Computed values

r²SCAN gives orthorhombic Mg₂In₃Sn₃ [Pmmm, No. 47] a G-modulus of 8.7 GPa, a Young's modulus of elasticity of 24.7 GPa, a lateral contraction ratio ν of 0.41, a crystal density of 6.22 g/cm^3, an inverse volume compressibility of 46.9 GPa and an AU of 1.9.
r2SCAN+U+rVV10 predicts that orthorhombic CoCl₂·H₂O [Pna2₁, No. 33] has a n(Co 3d) per atom summed over filled states of 7.2, an occupied Co 3d band center relative to the valence band maximum of -2.72 eV, a n(O 2p) per atom summed over filled states of 5.1, an occupied O 2p band center relative to the valence band maximum of -4.75 eV, a n(H 1s) per atom summed over filled states of 0.3 and an occupied H 1s band center relative to the valence band maximum of -7.61 eV.
r²SCAN predicts that tetragonal LaPd₂GeSi [I4mm, No. 107] has a second-order elastic constant C11 of 190 GPa, a second-order elastic constant C12 of 68.1 GPa, a second-order elastic constant C13 of 97.0 GPa, a second-order elastic constant C33 of 181 GPa, a second-order elastic constant C44 of 61.5 GPa and a second-order elastic constant C66 of 39.7 GPa.
r2SCAN+U predicts that monoclinic Li₅UO₅ [C2/m, No. 12] has an E_f of -2.59 eV atom⁻¹.